polar orthorhombic (Pca21) HfO2 with Y on 6.25% of the cation sites and compensating vacancies on 1.56% of the O sites ((111) film at -1% biaxial strain, one quasi-random Hf30Y2O63 cell, single domain, axis 1 the long one and 3 along the polarization as counted from fluorite) was studied in r2SCAN (remark: not checked against measurements), where its e33 equals -1.24 C m⁻², its e31 equals -1.29 C m⁻², its e32 equals -1.35 C m⁻², its e15 equals -0.18 C m⁻² and its e24 equals 0.63 C m⁻².
Within PBEsol, cation-codoped polar orthorhombic HfO2 containing Al (6.25% of cation sites) and Nb (6.25% of cation sites) (no applied stress, random alloy modelled by one Hf28Al2Nb2O64 SQS, single-domain, axis convention: 1 the longest axis, 3 parallel to P on the fluorite-referenced branch) (remark: not checked against measurements) is found to have an e33 of -1.50 C m⁻², an e31 of -2.31 C m⁻², an e32 of -1.64 C m⁻², an e15 of -0.40 C m⁻² and an e24 of 0.74 C m⁻².